PBEsol+SOC gives a neutral Ga vacancy defect (site 1 of 4) in ordered In0.2Ga0.8N in Cm (30-atom cell) a cell spin magnetic moment of 3 μ_B, a largest atomic spin magnetic moment of 0.462 μ_B and a highest atom-resolved orbital moment mL in absolute value of 0.000 μ_B.